HSE06+D3(BJ) gives ZrWMo2S8 in P-6m2, #187 (remark: doubtful: the cell's symmetry or starting geometry may have kept it from a lower structure) a mean density of states in a window of roughly ±0.4 eV centred on E_F of 0.110 states/eV per atom.
LDA gives substitutional Na on the Ba site (NaBa) (12-fold site) in Ba3Ti4O9 in R-3m, #166 (1 out of 6) a mean density of states in a window of roughly ±0.4 eV centred on E_F of 0.523 states/eV per atom, a net spin magnetisation per cell of 0.012 μB and a largest on-site spin moment of 0.002 μB.
r2SCAN gives substitutional Ni on the Al site (NiAl) (4-fold site) in La2PdAl2 in C2/m, #12 (1 out of 12) a mean density of states in a window of roughly ±0.4 eV centred on E_F of 0.736 states/eV per atom.
SCAN gives substitutional Se on the B site (SeB) in Pt3B in P6322, #182 (1 out of 6) a mean density of states in a window of roughly ±0.4 eV centred on E_F of 0.496 states/eV per atom.